[optB86b-vdW] CoCuAl3 [P3m1], (11-20) surface, 6.1 Å film: electron work function = 4.8 eV